First-principles data

## cubic gallium antimonide, hydrogen interstitial (H_i), charge +1, no free-carrier scattering, 1e20 defects/cm³
r2SCAN + T-matrix and Boltzmann transport results
remark: this method missed its lab check on dopants that give free carriers; the defect's scattering is probably a little low; rough, as an atom is too loosely held to be harmonic
reduction of the lattice thermal conductivity at 300 K: 29 %
added thermal resistivity at 300 K: 11 m K/kW

## gaseous BH(NH3), name: amminehydridoboron
binary-encounter-Bethe (BEB) theory on G0W0 levels//ωB97X-D3(BJ) results
remark: not checked against measurements; a ground state's spin is unsure
total electron-impact ionization cross section at 8 eV: 0.666 Å²
total electron-impact ionization cross section at 10 eV: 1.52 Å²
total electron-impact ionization cross section at 12 eV: 2.20 Å²
total electron-impact ionization cross section at 15 eV: 3.10 Å²
total electron-impact ionization cross section at 20 eV: 4.28 Å²
total electron-impact ionization cross section at 30 eV: 5.97 Å²

## clean bixbyite Y2O3(111) surface, Br atom (bonded to 3 Y of the surface) of reacted HBr (split into Br (on Y) and H (on O)), coverage 0.52 per nm²
r2SCAN ΔSCF on r2SCAN+rVV10 geometries results
remark: not checked against measurements; other products may be lower
core-level Br 3d5/2 binding-energy shift (relative to Br bonded to H in gaseous HBr): -3.62 eV
initial-state part of the Br 3d5/2 shift (relative to Br bonded to H in gaseous HBr): -1.45 eV
final-state (screening) part of the Br 3d5/2 shift (relative to Br bonded to H in gaseous HBr): -2.17 eV

## ligand-exchange equilibrium [Ru(C2H8N2)(H2O)4]²⁺ + C2H8N2 ⇌ [Ru(C2H8N2)2(H2O)2]²⁺ + 2 H2O in water, ligand, in any protonation state: ethylenediamine
r2SCAN-D4/SMD//B3LYP-D4 with no outer waters results
remark: the same calculation in ωB97M-V/SMD missed its lab check; the method's mean absolute error on like measurements is 10.1 log units
log10 of the binding constant at 25 °C: 21.7

## rutile tin dioxide [P4_2/mnm, tetragonal], beryllium at the tin position (Be_Sn), charge -2, Be relaxed off the site, no free-carrier scattering, 1e20 defects/cm³
HSE06 (partly with r2SCAN force constants) + T-matrix and Boltzmann transport results
remark: the same calculation in r2SCAN missed its lab check on dopants that give free carriers; the defect's scattering is probably a little low
mean phonon-defect scattering rate (1.5 THz): 4.6 ns⁻¹
mean phonon-defect scattering rate (2 THz): 16 ns⁻¹
mean phonon-defect scattering rate (3 THz): 85 ns⁻¹
mean phonon-defect scattering rate (4 THz): 94 ns⁻¹
mean phonon-defect scattering rate (6 THz): 150 ns⁻¹
mean phonon-defect scattering rate (8 THz): 110 ns⁻¹

## copper segregated at the Ir(111)∥TiN(001) coincidence interface, one solute atom per 1.02 nm², matched at 16:11 surface cells, rotated by 4.3°, TiN strained by 3.6% and 0.3%
RPBE results
remark: not checked against measurements; an idealized interface, with no sites tried inside the TiN
segregation energy from a substitutional site in bulk Ir (negative if bound) (most stable site): -0.39 eV

## SiH2Cl adsorbed on the Si-terminated NiSi2(111) surface pre-covered by 15.6 Ni nm⁻², 1.15 nm² cell
rev-vdW-DF2 results
net Bader charge on the adsorbate: 0.02 e
work function change on adsorption: -0.11 eV
highest harmonic wavenumber of the adsorbate: 1521 cm-1

## amorphous GaZnO_x (Ga/Zn = 2/1), O atom (neighbours Ga at 1.82 Å (which has 4 O), Ga at 1.94 Å (4 O), Zn at 2.02 Å (5 O); 3.71 Å from the defect) at interstitial H (charge -1; as H on metal; nearest metals Zn at 1.6 Å, Ga at 1.8 Å, Ga at 2.9 Å, Zn at 3.1 Å and Zn at 3.2 Å)
r²SCAN results
remark: not checked against measurements; a learned potential made the glass; usually not the lowest form at this charge; without the cell's charged background, about 0.2 eV higher per unit of positive charge; with the core hole its sign may differ
initial-state O 1s binding-energy shift (relative to its element's mean in the defect-free film): -0.57 eV
initial-state O 1s binding-energy shift (relative to the same atom without the defect): -0.58 eV

## SiH3(NiPr2)/Cu2O(111) adsorption system with a bare substrate, coverage 0.81 per nm², intact
RPBE-D3//r2SCAN+rVV10 results
remark: not checked against measurements; at best metastable, as a reacted form is lower in r2SCAN+rVV10
adsorption energy (negative if bound): -1.54 eV

## a single Bi adatom at a close-packed step of Mo(110)
transition-state theory on r2SCAN+rVV10 results
remark: this method missed its lab check on barriers; the slab's magnetism may be an artefact
rate per path of descending the step by a hop (25 °C): 0.020 s⁻¹
rate per path of descending the step by a hop (100 °C): 12 s⁻¹
rate per path of descending the step by a hop (250 °C): 17000 s⁻¹
rate per path of descending the step by a hop (400 °C): 970000 s⁻¹

## Au [Fm-3m], Zn on Au's site at the coherent twin boundary on (111)
r2SCAN (VASP) results
remark: this method missed its lab check
change in the fault energy per 1% of sites (estimated for a dilute random solution): -0.9 mJ/m²

## Zn_Hf near the a-HfO2/a-In3GaZn2O8 interface, 1.7 Å into the amorphous HfO2 from interface 2, at a site bonded to 6 O
HSE06 results
remark: one site in one model; a metastable level; not converged with the cell's size; this method missed its lab check; includes rebonding
vertical level above valence band of amorphous In3GaZn2O8 (charge -1 to -2): 2.99 eV
relaxation energy after the vertical transition (charge -1 to -2): 1.61 eV
mass-weighted displacement ΔQ between the charge states (-1/-2): 14.8 amu^½ Å